A surface W atom (bonded to 10 W, and to N of the adsorbate; level with the adsorbate-free surface's top heavy atom; one of 2 alike) beside the adsorbed product of the step N2H4 → NHNH2* + H* (N2H4 dissociates at a bond to H) on bare W(110) (coverage 0.88 per nm²) was studied in RPBE ΔSCF on r²SCAN+rVV10 geometries (remark: its lab check passed, but had no case like this; the product may have lower forms), where its core-level W 4f7/2 binding energy (from the Fermi level, calibrated to one measured line) equals 31.22 eV and its core-level W 4f7/2 binding-energy shift (relative to the substrate's own line) equals -0.17 eV.